DFT results

With r2SCAN ΔSCF on HSE06 geometries, we obtain for a Hf atom (bonded to 7 O at 1.96 to 2.69 Å; 2.3 Å from the defect's centre; 2.0 Å into the amorphous HfO2 from the interface at the Ga face (0001) of GaN) at an O vacancy (charge +2; 2.5 Å into the amorphous HfO2 from the interface at the Ga face (0001) of GaN) in a stack of HfO2/GaN(0001) (remark: atoms' shifts narrowly missed their lab check; one small model of the interface; the frozen core made Hf's shifts 21% too large in test molecules) a Hf 4f core-level shift (CLS) referenced to the same atom in the defect-free cell of 0.80 eV.